DFT results

LaZnGa$_3$(001) in P2$_1$/m, 11.4 Å thick film / PET-OMat-S (machine-learned potential) / surface energy σ 0.72 J m⁻²
RhNi4Al5 in P4/mmm, (110) surface, 8.2 Å film / HSE03 (remark: doubtful: it includes the strain energy of another functional's geometry) / surface energy σ 1.77 J m⁻²
Ag$_3$Cu$_2$(110) in P4mm, 6.1 Å thick film / r2SCAN+D3(BJ)+SOC (remark: doubtful: it includes the strain energy of another functional's geometry) / surface energy σ 1.57 J m⁻²
IrRhZn$_4$Si$_2$(11$\bar{2}$0) in P$\bar{6}$m2, 4.0 Å thick film / HISS (remark: doubtful: it includes the strain energy of another functional's geometry) / surface energy σ 1.72 J m⁻²
Mg$_2$TiAu$_3$(101) in P4/mmm, 6.0 Å thick film / TM (remark: doubtful: it includes the strain energy of another functional's geometry) / surface energy σ 1.53 J m⁻²
Sr$_3$In$_4$Al$_2$(010) in C2/m, 4.9 Å thick film / r2SCAN+D3(BJ)-ATM / surface energy σ 0.84 J m⁻²
Ti3W4 in R-3m, (0001) surface, 12.7 Å film / r2SCAN+SOC / surface energy σ 3.37 J m⁻²
SrMgZnGa$_2$(100) in I$\bar{4}$m2, 6.5 Å thick film / PBEsol / surface energy σ 1.00 J m⁻²
HfZrAsP(11$\bar{2}$0) in P$\bar{3}$m1, 5.5 Å thick film / HSE06 (remark: doubtful: it includes the strain energy of another functional's geometry) / surface energy σ 1.74 J m⁻²
TlCdAsBr$_6$(11$\bar{2}$0) in P312, 6.9 Å thick film / HISS+SOC (remark: doubtful: it includes the strain energy of another functional's geometry) / surface energy σ 0.02 J m⁻²
AuNiBi2 in P-3m1, (10-10) surface, 11.3 Å film / SevenNet-l3i5 (machine-learned potential) / surface energy σ 0.38 J m⁻²
AuCu$_2$NiSn$_2$(100) in C2/m, 19.5 Å thick film / SevenNet-l3i5 (machine-learned potential) / surface energy σ 0.52 J m⁻²
Ru$_4$Rh$_3$Ni(11$\bar{2}$0) in P$\bar{6}$m2, 6.7 Å thick film / r2SCAN / surface energy σ 2.98 J m⁻²
Nb$_5$GaSn$_2$(100) in C2/c, 10.6 Å thick film / PBEsol / surface energy σ 2.13 J m⁻²
BaScAs in P4/nmm, (101) surface, 7.9 Å film / PET-MAD-S 1.6 (machine-learned potential) / surface energy σ 0.85 J m⁻²
InCdTiCl$_6$(11$\bar{2}$0) in P312, 9.9 Å thick film / HSEsol (remark: doubtful: it includes the strain energy of another functional's geometry) / surface energy σ 0.16 J m⁻²
ScNi3Ga2 in P63/mmc, (10-10) surface, 7.0 Å film / r2SCAN / surface energy σ 2.03 J m⁻²
Sc$_2$GeN(10$\bar{1}$0) in P6$_3$/mmc, 13.9 Å thick film / HSE06 (remark: doubtful: it includes the strain energy of another functional's geometry) / surface energy σ 1.90 J m⁻²
KGeTe$_3$(001) in P$\bar{1}$, 6.5 Å thick film / HSE06 / surface energy σ 0.26 J m⁻²
In$_5$P$_2$As$_3$(100) in I$\bar{4}$m2, 6.4 Å thick film / PET-OMat-S+D3(BJ) (machine-learned potential) / surface energy σ 0.74 J m⁻²
AlB2-type ZrB$_2$(10$\bar{1}$1), 12.9 Å thick film / optB88-vdW (remark: doubtful: it includes the strain energy of another functional's geometry) / surface energy σ 3.04 J m⁻²
Ca$_2$LaIr(100) in Pnma, 11.3 Å thick film / HSEsol (remark: doubtful: it includes the strain energy of another functional's geometry) / surface energy σ 0.91 J m⁻²
Mo$_2$Cr(0001) in P$\bar{3}$m1, 13.2 Å thick film / SOGGA / surface energy σ 3.47 J m⁻²
Ba$_4$Mg$_5$Y(110) in P4/mmm, 5.8 Å thick film / optB88-vdW (remark: doubtful: it includes the strain energy of another functional's geometry) / surface energy σ 0.68 J m⁻²
SrAu$_2$Ga$_2$Sn(11$\bar{2}$0) in P$\bar{3}$m1, 9.0 Å thick film / HSE12s (remark: doubtful: it includes the strain energy of another functional's geometry) / surface energy σ 0.61 J m⁻²
Hf$_4$SiP(101) in P4/mcc, 6.0 Å thick film / BLYP (remark: doubtful: it includes the strain energy of another functional's geometry) / surface energy σ 1.55 J m⁻²
RuIrO$_4$(110) in I4$_1$md, 6.7 Å thick film / MACE-MPA-0 (machine-learned potential) / surface energy σ 1.61 J m⁻²
WSiC$_2$(11$\bar{2}$0) in R3m, 7.7 Å thick film / PET-OMat-S (machine-learned potential) / surface energy σ 1.93 J m⁻²
La$_5$NiTe$_2$(100) in Pbam, 4.0 Å thick film / r2SCAN / surface energy σ 0.67 J m⁻²
Ta$_5$W$_4$(110) in I4/mmm, 20.5 Å thick film / HSE06 (remark: doubtful: it includes the strain energy of another functional's geometry) / surface energy σ 3.00 J m⁻²
Ta2W2VC5 in I4/mmm, (110) surface, 4.4 Å film / HISS (remark: doubtful: it includes the strain energy of another functional's geometry) / surface energy σ 1.57 J m⁻²
WPtAu(100) in P4/nmm, 6.9 Å thick film / PET-OMat-S (machine-learned potential) / surface energy σ 2.00 J m⁻²